Computed values

* bare RuO2(110), ordered monolayer of the carboxylic acid C7H6O2 (R-COOH → RCOO* + H*, R = phenyl, H* on a surface anion), 2.55 molecules per nm², 1 per cell: r²SCAN+rVV10 on rev-vdW-DF2 geometries (remark: not checked against measurements; r2SCAN+rVV10's magnetism here may be an artefact; without spin, though the layer may be magnetic) grafting energy per molecule from the vapour onto the ungrafted surface (favourable when negative) -3.15 eV
* perovskite BaZrO3 with 1 C for Zr in 8 formula units, stress-free, space group Cm, pseudocubic axes a ≤ b ≤ c, single domain at 0 K and fixed strain: DFT-LDA (remark: not checked against measurements; the cell is polar, so this may be a frozen ferroelectric's response) relative permittivity ε_r in the c direction from the D–E chord between ±1 MV/cm 38.3, polarization change ΔP from 0 to 1 MV/cm along the stiffer of the ±c directions 3.23 μC/cm2, energy storage density at 1 MV/cm in the stiffer direction along the c axis 1.62 J/cm³, field-induced polarization at 1 MV/cm along c (softer field polarity) 3.37 μC/cm2, dielectric energy storage density at 1 MV/cm along the more polarizable of the +c and −c directions 1.71 J/cm³
* zinc-blende GaP, defect pair of O incorporated on the P sublattice and Si incorporated on the Ga sublattice, charge -1, spin 1/2, about C1 symmetry, nucleus: Ga with 3 P at 2.42 to 2.57 Å and 1 Ga at 2.81 Å, 2.81 Å from the atom with the most spin: PBEsol on HSE06 geometries (remark: this charge is never the stable one; the isotropic part lacks core polarization) ⁶⁹Ga isotropic hyperfine coupling 1441 MHz, b(⁶⁹Ga) (axial hf term, A∥ = a + 2b) 12.3 MHz
* RuSi (ruthenium silicide) (Pm-3m, No. 221), migration of the Nb interstitial: optB86b-vdW on r²SCAN geometries (remark: not checked against measurements; a lower path may be missing) activation energy for migration within the (100) plane 2.27 eV, migration energy for three-dimensional diffusion 2.29 eV, solution energy at the highest saddle point, relative to bulk Nb 8.75 eV, E_m for the direct interstitial mechanism, solute never residing on a host site 1.19 eV
* HfSiO4 (I41/amd), Er on Si's site: r2SCAN meta-GGA (remark: this charge state isn't settled) erbium Bader net charge at a total defect charge of +3 2.11 e, erbium Bader net charge at a total defect charge of +2 2.12 e, erbium Bader net charge at a total defect charge of -1 2.08 e
* diffusion of the interstitial F along the (211) twin boundary in C11b MoSi2: RPBE (remark: not checked against measurements; some host atoms leave their sites in the lowest form) migration energy barrier in the [1-20] direction 1.09 eV, migration energy barrier in the [21-5] direction 1.09 eV, migration barrier along the easiest direction, referenced to bulk 0.80 eV, migration barrier in the easiest direction minus the bulk's, plus the segregation energy -2.02 eV
* MoCl5 on the bare nickel (111) surface, non-dissociative adsorption, θ = 1.20 nm⁻²: rev-vdW-DF2 (remark: the same calculation in r2SCAN+rVV10 missed its lab check) ΔE_ads (negative means binding) -3.92 eV
* clean Al(100) + 3.1 F/nm², recoil ejection of AlF from the surface, 1.27 nm² cell, 0 K, initial velocity along the outward normal given to the whole AlF unit, which is anchored by 3 Al-F bonds and whose Al sits 1.62 Å below the top atom: RPBE on r²SCAN geometries (remark: the same calculation in r2SCAN missed its lab check on differences between elements' cohesive energies) E_removal (neutral AlF to infinite separation, unrelaxed) 4.58 eV
* α-cristobalite SiO2(101) with a single-silanol density of 4.9 nm⁻², reaction O-SiMe(NMe2)2* + H2O → O-SiMe(NMe2)(OH)* + HNMe2 (co-reactant's ligand exchange; following O-H* + SiMe(NMe2)3 → O-SiMe(NMe2)2* + HNMe2; the grafted Si is bonded to one O of the surface), 1.63 nm² supercell: rev-vdW-DF2//r²SCAN+rVV10 (remark: r2SCAN+rVV10 missed its lab check on barriers; a higher saddle may lie on the way) intrinsic activation energy (adsorbed state to transition state) 0.83 eV, E(TS) − E(separated reactants) 0.13 eV, reverse energy barrier starting from an intermediate 0.10 eV
* bare Si(111), with adatoms and rest atoms (2×2), C atom (bonded to H and 2 C, and to Si of the surface) of intact adsorbed pyridine, coverage 0.65 per nm²: r²SCAN ΔSCF on r²SCAN+rVV10 geometries (remark: not checked against measurements; the real surface's full reconstruction is left out) core-level C 1s binding-energy shift (relative to C bonded to H and 2 C in gaseous pyridine, 1.39 and 1.39 Å from its heavy neighbours) -1.89 eV, initial-state part of the C 1s shift (relative to C bonded to H and 2 C in gaseous pyridine, 1.39 and 1.39 Å from its heavy neighbours) 0.46 eV, final-state (screening) part of the C 1s shift (relative to C bonded to H and 2 C in gaseous pyridine, 1.39 and 1.39 Å from its heavy neighbours) -2.35 eV
* amorphous gallium zinc oxide with an atomic Ga:Zn ratio of 1:2, Zn atom (bonded to 4 O; 3.85 Å from the defect) at an O vacancy holding one H (charge -1; as H on metal; the missing O was bonded to 1 Ga and 3 Zn; nearest metals Zn at 1.7 Å, Ga at 1.9 Å, Zn at 1.9 Å, Zn at 2.0 Å and Zn at 3.5 Å): LAK on r²SCAN geometries (remark: such values missed their lab check; a learned potential made the glass; it may ionize in a larger cell; metals trap two of the electrons, and in HSE06 such forms are almost never as stable as charge +1; the sign means little, as η is near 1) ⁶⁷Zn quadrupole coupling constant (C_Q) 39.8 MHz
* a-InGaZnO (In:Ga:Zn = 1:4:1), Ga atom (bonded to 4 O; 3.84 Å from the defect) at an O vacancy holding two H (charge +2; as one H on metal and a hydroxyl; the missing O was bonded to 2 Ga and 1 Zn; nearest metals Ga at 1.8 Å, Ga at 1.9 Å, Zn at 2.6 Å, Ga at 2.9 Å and Ga at 3.7 Å): r2SCAN meta-GGA (remark: not checked against measurements; a learned potential made the glass; without the cell's charged background, about 0.2 eV higher per unit of positive charge; with the core hole its sign may differ) initial-state Ga 1s core-level shift (CLS) from the mean Ga binding energy in the defect-free film 0.36 eV, initial-state gallium 1s core-electron binding energy minus that of the same atom without the defect 0.23 eV